We ran r²SCAN+rVV10 on an excess electron self-trapped as a small polaron in Sr2ZnSbP [P21/m] (remark: no self-trapped carrier was found) and found that its polaron self-trapping energy is 0.00 eV.
We ran r²SCAN on an excess electron self-trapped as a small polaron in β-silicon nitride [P63/m] (remark: the carrier may be free) and found that its polaron self-trapping energy is 0.28 eV, its Ec − Et is 2.30 eV and its structural distortion energy ΔE_dist is 2.02 eV.
We ran r²SCAN+rVV10 on a self-trapped hole in Li3TlTiS4 [P-43m] and found that its polaron self-trapping energy is 0.55 eV, its energy level above the valence band maximum is 1.19 eV and its structural distortion energy ΔE_dist is 0.64 eV.
We ran r²SCAN on a self-trapped hole in Li5ReO6 [C2/m] and found that its polaron self-trapping energy is 0.87 eV, its energy level above the valence band maximum is 2.29 eV, its structural distortion energy ΔE_dist is 1.42 eV and its hopping activation energy Ea is 0.27 eV.
We ran r²SCAN on a self-trapped hole in IrSbP [P21/c] (remark: no self-trapped carrier was found) and found that its polaron self-trapping energy is 0.00 eV.
We ran r²SCAN+rVV10 on a self-trapped electron in Cd4SeS3 [Pmn21] (remark: no self-trapped carrier was found) and found that its polaron self-trapping energy is 0.00 eV.
When a self-trapped electron in RbAuSe [Cmcm] is calculated with r²SCAN+rVV10 (remark: no self-trapped carrier was found), the polaron self-trapping energy is 0.00 eV.
We ran r²SCAN+rVV10 on a self-trapped hole (STH) in C18H15CrNO3 [P-1] and found that its polaron self-trapping energy is 0.26 eV, its energy level above the valence band maximum is 0.61 eV and its structural distortion energy ΔE_dist is 0.35 eV.